Simulation summary

the aqueous cleavage of the Si-O bond of Si(OH)2F-OSiH3 (a cluster model of SiO2) by F⁻ (3 further explicit waters, etchant at 1 mol/L, associative path) was studied in DLPNO-CCSD(T)/CBS//B3LYP-D4 plus ωB97M-V/SMD solvation (remark: this method missed its lab check), where its Gibbs energy barrier at 25 °C (largest rise from the reactants or any minimum reached first) equals 64.5 kJ/mol and its log10 of the Eyring rate per bond in s⁻¹ (25 °C, 1 mol/L of etchant) equals 1.5.

the Σ17 [1-10](334) STGB of an fcc gold bicrystal was studied in DFT-r2SCAN (remark: a lower structure may exist; may depend on the cell's size), where its radius of the largest interstitial hole, to the nearest nucleus equals 2.23 Å.

A surface Si atom (bonded to 4 Ni and Si, and to Cl of the adsorbate; 0.1 Å above the adsorbate-free surface's top heavy atom) beside reacted SiH3Cl (split into SiH3 (on Ni and Si) and Cl (on Si)) on clean (010) face of orthorhombic NiSi (Pnma, shortest axis b) (θ = 0.89 nm⁻²) was studied in RPBE ΔSCF on r²SCAN+rVV10 geometries (remark: its lab check passed, but had no case like this; the thin slab distorts; the surface is metastable, as it has a lower form; other products may be lower), where its core-level Si 2p3/2 binding energy (from the Fermi level, calibrated to one measured line) equals 99.92 eV and its core-level Si 2p3/2 binding-energy shift (relative to the substrate's own line) equals 0.25 eV.

An O atom (bonded to 1 In, 1 Ga and 1 Zn; 2.52 Å from the defect) at interstitial H (charge -1; as H on metal; nearest metals In at 1.9 Å, Zn at 2.0 Å, In at 2.0 Å, Ga at 3.2 Å and In at 3.5 Å) in amorphous In-Ga-Zn oxide (In:Ga:Zn = 4:1:1) was studied in HSE06 on r²SCAN geometries (remark: such values missed their lab check; a learned potential made the glass; usually not the lowest form at this charge), where its quadrupole coupling C_Q of ¹⁷O equals 4.89 MHz.

substitutional P on Ti sites at the (131) twin boundary of C54-TiSi2 (1 solute atom per 0.73 nm², axes chosen with a < b < c) was studied in DFT-PBEsol (remark: not checked against measurements), where its Rice-Wang change in the work of separation per solute atom (negative if embrittling) (solute left where the cleavage finds it) equals -1.12 eV.

The Al-vacancy pair (Al_{Y}–Va_{Y}) in bixbyite yttrium oxide (charge -3, C1 symmetry, atom: the defect's Al, with 4 O as neighbours) was studied in DFT-r2SCAN, where its on-site force constant (stiffest axis, with all other atoms held) equals 26.3 eV/Å², its on-site force constant (middle axis, with all other atoms held) equals 20.0 eV/Å² and its on-site force constant (softest axis, with all other atoms held) equals 15.1 eV/Å².

Within transition-state theory on rev-vdW-DF2//r²SCAN+rVV10, the reaction [C4H9S]* + WCl5 → Cl* + [C4H9S]WCl4 at a full inhibitor layer of butanethiol (bound by BuSH → C4H9S* + ½ H2; 5.6 per nm²), less one molecule per cell, on TiN (100), bare (cell footprint 1.78 nm², gas pressure set to 10 Pa) (remark: not checked against measurements; from a constrained structure, not a true saddle; the reference layer relaxed to a lower form; the top may be a constrained point on the way into the layer; with estimated vibrations) is found to have a log10 of the reaction probability per collision (400 °C) of -9.4.

[TaO(OH)3(H2O)2](aq) + C2F3O2⁻(aq) + H⁺(aq) ⇌ [Ta(C2F3O2)(OH)4(H2O)](aq) + H2O (ligand, in any protonation state: trifluoroacetate) was studied in LC-ωPBE-D3(BJ)/SMD//B3LYP-D4 with no outer waters and a literature proton hydration energy (remark: not checked against measurements, and ωB97M-V/SMD's mean absolute error on binding constants is 8.1 log units), where its log10 of the equilibrium constant at 25 °C equals 7.6.

Within r²SCAN+rVV10//rev-vdW-DF2, beta-molybdenum diboride [R-3m, rhombohedral] (remark: not checked against measurements) is found to have a formation energy of -0.46 eV/atom. Measurements on MoB2 (hexagonal, P6/mmm) find a formation enthalpy of -96.2 kJ/mol (298 K).

The reaction Hf(NMe2)4 → HfC8H24N4(H)* (in which the surface's O-H bond parts, with what it took from the surface in brackets; Hf(NMe2)4 = tetrakis(dimethylamido)hafnium) at a full inhibitor layer of methoxytrimethylsilane (bound by SiMe3(OMe) + H* → SiC3H9* + CH4O; 2.5 per nm²) on amorphous HfO2 with 6.7 OH per nm² (1.19 nm² cell) was studied in HSE06-D3(BJ)//r²SCAN+rVV10 (remark: not checked against measurements; an unconfirmed saddle; one patch of a glass that a learned potential made), where its transition-state energy (relative to the separated reactants) equals -0.59 eV, its activation barrier (from the adsorbed state) equals 0.43 eV and its shift of the transition-state energy by the inhibitor (inhibited less uninhibited surface, each at its best site) equals 1.89 eV.

Within DD-PBE0 on HSE06 geometries, the F-vacancy pair (F_{O}–Va_{Si}) in disilicon dinitride oxide [Cmc21, orthorhombic] (charge -1, spin 1, about C1 symmetry, nucleus: Si with 1 O at 1.62 Å and 3 N at 1.69 to 1.74 Å, 3.41 Å from the atom with the most spin) is found to have a net spin on the atom (in its Voronoi cell) of 0.004 electrons.

Bi on Si's site in α-quartz SiO2 [P3221] (net spin 0 μB at charge +1 and 1 μB at charge 0) was studied in DD-r²SCAN, where its mass-weighted displacement ΔQ between the charge states (+1/0) equals 6.01 amu^½ Å and its largest displacement of an atom between the charge states (+1/0) equals 0.64 Å.